First-principles data

Compound; Symmetry; Method; Volume [A^3/atom]
LuLiSSe; R-3m; PET-OMAD-S (machine-learned potential); 21